According to r2SCAN+rVV10, Mg2CuAgSb2 (I-4c2) has a rigidity modulus of 30.7 GPa and a modulus of elasticity of 80.2 GPa.
At the r²SCAN level, Ag2Ni3Mn3FePd(AsO4)2(PO4)4 (C2) shows a rigidity modulus of 45 GPa and a modulus of elasticity of 120 GPa.
According to r2SCAN+rVV10, LiBeSb (F-43m) has a rigidity modulus of 56 GPa and a modulus of elasticity of 128 GPa.
At the r2SCAN+U level, Ca2AgNi2V2O8(AsO4) (P21/c) shows a rigidity modulus of 42 GPa and a modulus of elasticity of 111 GPa.
According to r²SCAN, InSiSe (R-3m) has a rigidity modulus of 15 GPa and a modulus of elasticity of 38 GPa.
According to r2SCAN+rVV10, Ba3Y2Ge2Se4 (R-3m) has a rigidity modulus of 22 GPa and a modulus of elasticity of 58 GPa.
At the r²SCAN level, hcp hafnium (P63/mmc) shows a rigidity modulus of 62 GPa and a modulus of elasticity of 157 GPa. In the lab, it shows a shear modulus of 56 GPa (hcp, polycrystal, 298 K) and a Young's modulus of 141 GPa (hcp).
At the r²SCAN level, Cu3Ni2VO6 (C2/m) shows a rigidity modulus of 50 GPa and a modulus of elasticity of 135 GPa.